First-principles data

ScTiSbO6 (P42nm), temperature: 300, grain: 20
functional: Boltzmann equation in PET-MAD, on a structure that the potential relaxed and DFT didn't
average lattice thermal conductivity at 300 K for a grain size of 20 nm (BTE, machine-learning potential): 5.16 W m-1 K-1

La$_{2}$O$_{2}$S (P-3m1, no. 164), temperature: 300, grain: 20
functional: Boltzmann equation in PET-MAD, on a structure that the potential relaxed and DFT didn't
average lattice thermal conductivity at 300 K for a grain size of 20 nm (BTE, machine-learning potential): 3.04 W m-1 K-1

MgO$_{4}$Zn$_{3}$ (R3m, no. 160), temperature: 300, grain: 20
functional: Boltzmann equation in PET-MAD, on a structure that the potential relaxed and DFT didn't
average lattice thermal conductivity at 300 K for a grain size of 20 nm (BTE, machine-learning potential): 9.53 W m-1 K-1

CaO$_{2}$Sr (R-3m, no. 166), temperature: 300, grain: 20
functional: Boltzmann equation in PET-MAD, on a structure that the potential relaxed and DFT didn't
average lattice thermal conductivity at 300 K for a grain size of 20 nm (BTE, machine-learning potential): 3.88 W m-1 K-1

ZrGeO4 (I41/a), temperature: 300, grain: 20
functional: Boltzmann equation in PET-MAD, on a structure that the potential relaxed and DFT didn't
average lattice thermal conductivity at 300 K for a grain size of 20 nm (BTE, machine-learning potential): 5.67 W m-1 K-1

Mg3NiO4 (P4/mmm), temperature: 300, grain: 20
functional: Boltzmann equation in PET-OMat, on a structure that the potential relaxed and DFT didn't
average lattice thermal conductivity at 300 K for a grain size of 20 nm (BTE, machine-learning potential): 8.77 W m-1 K-1

Zn2GaPN4 (I-42m), temperature: 300, grain: 20
functional: Boltzmann equation in PET-MAD, on a structure that the potential relaxed and DFT didn't
average lattice thermal conductivity at 300 K for a grain size of 20 nm (BTE, machine-learning potential): 6.48 W m-1 K-1

BN (P6$_{3}$/mmc, no. 194), temperature: 300, grain: 20
functional: Boltzmann equation in PET-OMAD, on a structure that the potential relaxed and DFT didn't
average lattice thermal conductivity at 300 K for a grain size of 20 nm (BTE, machine-learning potential): 43.76 W m-1 K-1

α-AlLiO$_{2}$ (R-3m, no. 166), temperature: 300, grain: 20
functional: Boltzmann equation in PET-MAD, on a structure that the potential relaxed and DFT didn't
average lattice thermal conductivity at 300 K for a grain size of 20 nm (BTE, machine-learning potential): 12.64 W m-1 K-1